First-principles data

Within rev-vdW-DF2, a neutral Cd vacancy in PbCdBr4 in P2/m (24-atom cell, from the pure elements) is found to have a ΔEf of 3.80 eV.
Within PBEsol, a neutral As-on-P antisite defect (As_{P}) (site 1 of 3) in Ga5AlP3As3 in P1, No. 1 (36-atom simulation cell, with respect to the elemental phases) is found to have a ΔEf of 0.19 eV.
A neutral Cd vacancy in CaCdSn in P31m (27-atom cell, from the pure elements) was studied in PET-MAD-S 1.6 (machine-learned potential), where its ΔEf equals 1.08 eV.
Within PBE, a neutral vacancy on the B sublattice (V_{B}) in TiMn2B6 in R-3m, No. 166 (36-atom simulation cell, with respect to the elemental phases) is found to have a ΔEf of 0.89 eV.
Within SevenNet-l3i5 (machine-learned potential), a neutral N interstitial in W2B in I4/mcm (24-atom cell, B-rich) is found to have a ΔEf of 1.65 eV.
Within LDA, a neutral Cu interstitial in La3YO6 in P3m1 (30-atom cell, from the pure elements) (remark: doubtful: it includes the strain energy of another functional's geometry) is found to have a ΔEf of 3.38 eV.
Within MACE-MPA-0 (machine-learned potential), a neutral Ga-on-Al antisite in GaAlAsSb in P3m1 (36-atom cell, from the pure elements) is found to have a ΔEf of 0.20 eV.
A neutral Mg-on-Zn antisite in MgZnO2 in P4/mmm (under -0.75% of biaxial strain in the (001) plane, 32-atom cell, from the pure elements) was studied in WC, where its ΔEf equals -2.67 eV.